Calculated properties

- TiN(111), with a full layer of NH in the places of the next N, Br atom (bonded to Hf; accepting an H bond from N; one of 4 alike) of intact adsorbed HfBr4, coverage 1.08 per nm²: r2SCAN on r2SCAN+rVV10 geometries (remark: an idealized termination) initial-state Bader charge of Br (no core hole) -0.61 e, Bader charge of Br with the core hole (hole charge included) 0.05 e, increase in the adsorbate's Bader electron population with the core hole (an overestimate of the charge transfer) 0.45, highest minus lowest initial-state Br 3d5/2 core-level shift (CLS) among like atoms 0.10 eV
- Ru2Al3 (I4/mmm, tetragonal), Br bound to the Al vacancy, energetically preferred site on the aluminum sublattice, bromine adjacent to 5 Ru and 5 Al: DFT (r2SCAN) q_Bader(Br) -0.54 e, Bader atomic volume of bromine 16.2 Å3